DFT results

* half-Heusler MgNiBi, under 2 GPa: GGA-PBEsol theoretical band gap 0.0 eV